First-principles data

We ran r2SCAN+rVV10 on Ta3MoS8 (Cm, #8) and found that its largest atomic moment is 0.32 μB, its magnetisation is 0.00 T, its size of the spin polarisation at Fermi level is 0.00 % and its lead of parallel spins over the best other order is -33 meV per magnetic atom.
When Hf3Ti2Si3 (P63/mcm, #193) is calculated with r2SCAN meta-GGA, the shear modulus is 103 GPa and the Young's modulus is 252 GPa.
When PbHg2Sc3Hf3N5 (R3m) is calculated with DFT (PBEsol), the volume is 14.8 Å³/atom.
We ran RPBE on the (01-12) surface of Pd20Te7 (R-3) and found that its adsorption energy of H by RPBE is -0.43 eV.
We ran r2SCAN meta-GGA on BaSr4O5 (R-3m, #166) and found that its bulk modulus is 87 GPa.
We ran HSE06 hybrid DFT on Sr15AcCr15AtO64 (P-4, #81) and found that its computed band gap is 1.60 eV.
When Li2TaNbO6 (R3, #146) is calculated with HSE06 hybrid DFT, the computed band gap is 5.11 eV.
We ran r2SCAN meta-GGA on Bi2Zr6O15 (Pc) and found that its density is 6.82 g/cm³, its energy above competing phases is 35 meV/atom and its cohesive energy is 6.71 eV/atom.
When MgSi5P2 (P-4m2, #115) is calculated with GW (G₀W₀@r2SCAN), the computed band gap is 1.12 eV.
When GeSi15C16 (Pm) is calculated with HSE06+D3, the computed band gap is 3.02 eV.
We ran r2SCAN meta-GGA on LiGdCd10O8S4 (P1) (remark: the magnetic order is undecided) and found that its largest atomic moment is 6.82 μB, its magnetisation is 0.19 T and its lead of parallel spins over the best other order is 0.0 meV per magnetic atom.
We ran r2SCAN+rVV10 on the MgZrCl6 (2-1-16) surface (P-31c, #163) and found that its surface energy is 0.23 J/m2.